Simulation summary

C12H9BrN2O [P-1] by r2SCAN+rVV10 → cell volume per atom 10.3 Å³ per atom
Y2RhIn8 [P4/mmm, tetragonal] by r²SCAN → interband part of Im ε(ω) at a photon energy of 0.5 eV 46, interband part of Im ε(ω) at a photon energy of 0.75 eV 40, interband part of Im ε(ω) at a photon energy of 1 eV 43, interband part of Im ε(ω) at a photon energy of 1.25 eV 39, interband part of Im ε(ω) at a photon energy of 1.5 eV 34, interband part of Im ε(ω) at a photon energy of 2 eV 28
La2ZnSi2 [C2/m, monoclinic] by r²SCAN → ΔH_f -0.72 eV/atom
banalsite (Na2BaAl4Si4O16) [Iba2, orthorhombic] by r2SCAN shifted to the HSE06 gap → refractive index in the long-wavelength limit 1.55, ion-clamped dielectric constant 2.41, refractive index n (λ = 589 nm) 1.56, zero-frequency electronic birefringence Δn(0) 0.005, birefringence Δn at 589 nm 0.005, reciprocal dispersive power 75; vs measured: Na2BaAl4Si4O16 (banalsite, Ibam): refractive index 1.5775 (at 589 nm, greatest principal value, natural mineral, near-ideal composition)
Cs4Pr6C2I13 [I41/amd, tetragonal] by r2SCAN+rVV10 → average Bader volume of Cs 44.3 Å3, average Bader volume of Pr 22.6 Å3, average Bader volume of C 15.9 Å3, average Bader volume of I 51.7 Å3
LaFe2Si [R-3m] by r²SCAN → incompressibility 96 GPa
La4Sb2N2Se [C2/m, monoclinic] by r2SCAN+rVV10 → average Bader volume of La 24.4 Å3, average Bader volume of Sb 47.9 Å3, average Bader volume of N 17.1 Å3, average Bader volume of Se 35.0 Å3
Sc2MnCuGa4 [Amm2] by r²SCAN → volume scaling exponent of the magnetic moment 0.91, bulk modulus −V(∂P/∂V) 94.7 GPa